First-principles data

At the DFT (r2SCAN) level, Pb4SSe2Te in F222 (-1.5% biaxial strain in the (110) plane) shows an average volume per atom of 29.7 A^3/atom.